{"compound": "defect chalcopyrite zinc aluminum selenide", "measured": "density 4.37 g/cm³ (chalcopyrite type), a = 5.503, c = 10.9 Å (defect chalcopyrite, 298 K)", "method": "PBEsol", "mass density [g/cm^3]": 4.380, "mean nearest-neighbor separation [Å]": 2.414, "unit-cell parameter a [Å]": 5.519, "c [Å]": 10.83, "average distance from the Zn site to its 4 nearest neighbors [Å]": 2.457}
{"compound": "Ga3N2P", "space_group": "#44", "method": "r2SCAN", "mass density [g/cm^3]": 5.315, "mean nearest-neighbor separation [Å]": 2.022, "unit-cell parameter a [Å]": 3.406, "unit-cell edge length b [Å]": 10.26, "c [Å]": 4.793, "average distance from the Ga site to the atoms in its nearest-neighbour shell [Å]": 1.997}
{"compound": "L12 ZrAl3", "space_group": "Pm-3m", "measured": "a = 4.08 Å (L1_2); ZrAl3 (tetragonal, I4/mmm): density 4.1 g/cm³", "method": "PBEsol", "mass density [g/cm^3]": 4.244, "mean nearest-neighbor separation [Å]": 2.877, "unit-cell parameter a [Å]": 4.069, "average distance from the Zr site to its 12 nearest neighbors [Å]": 2.877}
{"compound": "ScLu2Mg3", "space_group": "#164", "method": "PBEsol", "mass density [g/cm^3]": 5.365, "mean nearest-neighbor separation [Å]": 3.134, "unit-cell parameter a [Å]": 5.144, "c [Å]": 6.319, "average distance d_avg from Lu to the 8 nearest atoms [Å]": 3.157, "average distance d_avg from Sc to the 8 nearest atoms [Å]": 3.146}